| compound | case | theory | remark | isotropic C1̄3 hyperfine parameter of the atom with the largest spin population, charge 0 [MHz] |
|---|---|---|---|---|
| interstitial H near the interface of SiO2 on 4H-SiC(1-100) | 1.7 Å into the amorphous SiO2 from interface 1, bonded to 1 O at charge +1, bonded to 1 O at charge -1 | DFT-HSE06 | one site in one model; its rebonding leaves an atom further out short of a bond; involves a charge that breaks a bond of the interface's own; the H stays a proton, with its electrons on the stack's own atoms; this method missed its lab check | 105.0 |